According to HLE16, Y2CN2O2 (space group P6_3/mmc) has a computed Eg of 4.88 eV.

At the GGA-PBEsol level, Ta2V3 (space group Fmmm) (at 12 GPa) shows a frequency of the lowest Γ-point optical mode (negative values denote imaginary frequencies) of 62.85 1/cm.